r2SCAN+rVV10 predicts that a surface O atom (bonded to H and Hf, and to Cr of the adsorbate; accepting an H bond from O; 0.1 Å above the adsorbate-free surface's top heavy atom) beside the adsorbed product of the step Cr(CO)6 → Cr(CO)5* + CO on hydroxylated monoclinic HfO2(-111) surface (2.3 terminal OH/nm², 2.3 bridging OH/nm²) (coverage 0.76 per nm²) (remark: the product may have lower forms) has an O-H bond distance of 0.97 Å, an O-Hf bond distance of 2.15 Å, an oxygen–chromium bond distance to the adsorbate of 2.17 Å and a H···A distance as acceptor A in O–H···A of 1.91 Å. rev-vdW-DF2 gives Zn(C2H5)2 adsorbed on Cl-precovered Ir(111) with 6.8 Cl atoms per nm² (1.03 nm² cell) (remark: this method missed its lab check on clean surfaces; an adsorbed state may be short-lived; it may split as it lands) an adsorption energy (negative values indicate binding) of -1.21 eV and a ΔE_ads relative to the clean surface (positive = weaker adsorption) of 0.66 eV.